DFT results

Crystal & Space group & Case & Method & Remark & Result & experiment \\
\hline
monoclinic ordered Cd0.25Zn0.75Se0.5Te0.5 & #8 & +2.4% biaxial strain in the (001) plane & PET-MAD-S 1.6+D3(BJ) (machine-learned potential) & - & lowest zone-centre optic mode frequency (negative when imaginary) 41.40 cm-1 & - \\
trigonal HfGa2CdO6 & #164 & - & M06-HF & - & theoretical energy gap 10.0 eV & - \\
Ti4Mo & I4/m & - & r²SCAN+rVV10 & - & cell volume per atom 17 Å3/atom & - \\
trigonal MoTaS3Te & #156 & -2% biaxial strain in the (0001) plane & HSE06+D3(BJ) & doubtful: the run may have ended in a false, metastable or unconverged electronic or spin state & total magnetic moment per atom 0.0 Bohr magnetons per atom & - \\
monoclinic VTi2CN2 & #8 & - & LDA & - & N(E) within ~0.2 eV of EF 0.804 states/eV per atom; max. atomic spin moment ms 0.000 μB & - \\
monoclinic VAlCs2Te4 & #5 & - & optPBE-vdW & - & max. atomic spin moment ms 1.916 μB; CsVTe2–CsAlTe2 mixing energy (C2/c endmembers as reference) 23.40 meV/atom & - \\
tetragonal CdAg2GeTe4 & #121 & - & LDA & - & formation energy per atom -0.1 eV atom⁻¹ & - \\
monoclinic SiCl4 & #15 & at 3 GPa & B3PW91 & - & theoretical smallest direct gap 7.593 eV & - \\
rhombohedral ZnPbSeTe & #160 & - & r2SCAN & - & formation energy per atom -0.5 eV atom⁻¹ & - \\
orthorhombic ordered Ga1.5Al0.5NP & #35 & - & PET-OMAD-S (machine-learned potential) & - & cell volume per atom 15 Å3/atom & - \\
tetragonal Ca4GeTe5 & #139 & - & PBEsol & - & Voigt–Reuss–Hill shear modulus 26.71 GPa; E_VRH 66.31 GPa; elastic tensor component C11 78.46 GPa; elastic tensor component C12 38.77 GPa; elastic tensor component C13 12.20 GPa & - \\
YIrAl2 & Cmcm & - & PBEsol & - & lowest zone-centre optic mode frequency (negative when imaginary) 93.68 cm-1 & - \\
tetragonal ZnAgSr2 & #123 & - & r2SCAN & doubtful & average electron speed at the Fermi level 4.459 10⁵ m/s & - \\
YBiOS2 & Ima2 & - & PBEsol & - & total (electronic + ionic) dielectric constant 59 & - \\
CdAs2 & I4122 & - & r2SCAN & without LO-TO splitting & highest optical phonon frequency at Γ 255 cm-1 & - \\
tetragonal ordered BiOCl0.5Br0.5 & #99 & - & PBEsol & - & theoretical smallest direct gap 2.603 eV & - \\
Ag2CdSnSe4 & I-42m & - & HISS & - & theoretical energy gap 1.2 eV & - \\
cubic AlRu2Si & #225 & +1% uniaxial strain along [110], other dimensions held & PBEsol & - & lowest zone-centre optic mode frequency (negative when imaginary) 183.3 cm-1 & - \\
Ti3Sn & Pm-3n & - & r2SCAN & - & cell volume per atom 18 Å3/atom & - \\
triclinic GaIn2As2Sb & #1 & - & r2SCAN & - & cell volume per atom 29 Å3/atom & - \\
trigonal Al2NP & #156 & - & PBEsol & - & bulk modulus B 117 GPa & - \\
Fe2Al3Ga & C2 & -0.5% biaxial strain in the (001) plane & r2SCAN & - & lowest zone-centre optic mode frequency (negative when imaginary) 116.9 cm-1 & - \\
C15 Ni2La & - & - & RPA@PBEsol & doubtful: it includes the strain energy of another functional's geometry & formation energy per atom -0.2 eV atom⁻¹ & Ni2La (phase not stated): formation enthalpy -59.9 kJ/mol \\
tetragonal CuMgBaAs2 & #119 & - & HSE06 & doubtful: it relaxed to a cell whose proportions differ from the given one's by over 8% & formation energy per atom -0.8 eV atom⁻¹ & - \\